Computed values

Within RPBE, Ga7 P8 Y1 [P3m1] is found to have an electron band mass of 0.14 mₑ.
Within PBEsol, BaAl2HfO6 [I-42m] is found to have an electron band mass of 1.74 mₑ.
In the lab, unstrained BaTiO3 (P4mm) shows an electron mass of 6.5 m_e. Within GLLB-SC, cubic BaTiO3 [Pm-3m] (-2% uniaxial strain along [001]) is found to have an electron band mass of 0.73 mₑ.
Al4 Ca1 Mg1 O8 [F4̄3m] was studied in LDA, where its electron band mass equals 0.37 mₑ.
Within mBJ, Sr2InNbO6 [Fm-3m] (remark: doubtful) is found to have an electron band mass of 2.65 mₑ.
Within PBE, Al2 Ga3 In1 P6 [Cm] is found to have an electron band mass of 0.13 mₑ.
Ge1 Hf2 O8 Zr1 [Amm2] was studied in PBEsol, where its electron band mass equals 0.73 mₑ.
Hf3 O8 Sn1 [P4̄m2] (at 2 GPa) was studied in PBEsol, where its electron band mass equals 0.44 mₑ.